Simulation summary

[MACE-MPA-0+D3(BJ) (machine-learned potential)] tetragonal Y3Si6N11 [P4bm, No. 100], -2% axial strain in the [001] direction: total energy per atom referenced to zero strain = 4.316 meV/atom, uniaxial stress σ (positive in tension) = -5.907 GPa
[r2SCAN] ZrSnS2Se2, sheet, +1% biaxial strain in its plane: total energy per atom referenced to zero strain = 2.071 meV/atom, average in-plane stress (tensile positive) = 0.795 N/m
[PBEsol] orthorhombic Co2Pd [Immm, No. 71], (001)-plane biaxial strain: +3%, cell clamped out of plane (remark: doubtful): total energy per atom referenced to zero strain = 31.10 meV/atom
[RPBE+D3] SnGeC14 [P-4m2], +1% biaxial strain in the (001) plane: total energy per atom referenced to zero strain = 2.910 meV/atom, average of the two in-plane principal stresses (tension taken as positive) = 6.277 GPa
[PET-OMat-S (machine-learned potential)] trigonal MnFe2Ni9 [P-3m1, No. 164], (0001)-plane biaxial strain: +4.5%, cell clamped out of plane: total energy per atom referenced to zero strain = 55.78 meV/atom, average of the two in-plane principal stresses (tension taken as positive) = 15.99 GPa
[PET-OMat-S (machine-learned potential)] rhombohedral Ga6AlP3As4 [R3m, No. 160], +1.5% axial strain in the [11-20] direction: total energy per atom referenced to zero strain = 1.673 meV/atom, uniaxial stress σ (positive in tension) = 1.569 GPa
[SevenNet-0 (machine-learned potential)] orthorhombic WMo [Cmme, No. 67], +0.75% biaxial strain parallel to (001): total energy per atom referenced to zero strain = 0.883 meV/atom, average of the two in-plane principal stresses (tension taken as positive) = 1.096 GPa
[PBE] glaserite-type K3NaCr2O8, -1% axial strain in the [0001] direction: total energy per atom referenced to zero strain = 0.374 meV/atom, uniaxial stress σ (positive in tension) = -0.648 GPa
[MACE-MPA-0 (machine-learned potential)] cubic LaH3 [Fm-3m, No. 225], +0.5% axial strain in the [110] direction: total energy per atom referenced to zero strain = 0.098 meV/atom, uniaxial stress σ (positive in tension) = 0.580 GPa
[MACE-MPA-0 (machine-learned potential)] trigonal InAl5N6 [P3m1, No. 156], +1.8% [0001]/[11-20] shear strain: total energy per atom referenced to zero strain = 0.837 meV/atom, shear stress = 1.303 GPa
[PET-OMat-S (machine-learned potential)] B2 LuIr [Pm-3m, No. 221], +0.5% biaxial strain parallel to (001): total energy per atom referenced to zero strain = 0.549 meV/atom, average of the two in-plane principal stresses (tension taken as positive) = 0.932 GPa
[PBE] monoclinic ZrO2 [P21/c, No. 14], -3% biaxial strain parallel to (001): total energy per atom referenced to zero strain = 25.83 meV/atom, average of the two in-plane principal stresses (tension taken as positive) = -11.38 GPa
[PBE+U] 2H-AgCoO2 [P63/mmc, No. 194], +1.5% biaxial strain parallel to (0001): total energy per atom referenced to zero strain = 4.247 meV/atom, average of the two in-plane principal stresses (tension taken as positive) = 4.471 GPa
[PBE+D3(BJ)] rhombohedral BiSbSeTe2 [R3m, No. 160], +1.2% biaxial strain parallel to (0001): total energy per atom referenced to zero strain = 1.965 meV/atom, average of the two in-plane principal stresses (tension taken as positive) = 0.849 GPa
[PET-OMAD-S (machine-learned potential)] tetragonal Ba2SnTiO6 [P4/mmm, No. 123], -0.8% biaxial strain parallel to (001): total energy per atom referenced to zero strain = 1.730 meV/atom, average of the two in-plane principal stresses (tension taken as positive) = -2.648 GPa
[PBEsol] SiO2 [P6422], -0.8% biaxial strain in the (0001) plane: total energy per atom referenced to zero strain = 0.865 meV/atom, average of the two in-plane principal stresses (tension taken as positive) = -1.148 GPa